compound & space group & system & method & net atomic charge of Mn from Bader analysis, defect charge state +1 [e] & net atomic charge of Mn from Bader analysis, defect charge state 0 [e] \\
\hline
ordered Mg0.5Zn0.5Se & P-4m2, no. 115 & Mn at the Mg position, alloy with an ordered atomic arrangement & r²SCAN+rVV10 & 1.17 & 1.13 \\